First-principles data

Crystal	Symmetry	System	Theory	Remark	Result
ceria (CeO₂)	-	cadmium incorporated on the cerium sublattice (Cd_Ce)	r²SCAN	this charge state isn't settled	net atomic charge of Cd from Bader analysis, defect charge state +3 1.45 e; net atomic charge of Cd from Bader analysis, defect charge state +1 1.38 e; net atomic charge of Cd from Bader analysis, defect charge state 0 1.40 e; net atomic charge of Cd from Bader analysis, defect charge state -2 1.38 e
Ta₃N₅	No. 63	cadmium incorporated on the tantalum sublattice (Cd_Ta), 8f Wyckoff site, 6 N neighbours, mean distance 2.09 Å	r²SCAN	this charge state isn't settled	net atomic charge of Cd from Bader analysis, defect charge state +3 1.15 e; net atomic charge of Cd from Bader analysis, defect charge state 0 1.21 e; net atomic charge of Cd from Bader analysis, defect charge state -3 1.19 e